DFT results

compound	space group	functional	calculated band gap Eg [eV]
C9H18Cl2N6OS	P-1, triclinic	HSE06	3.4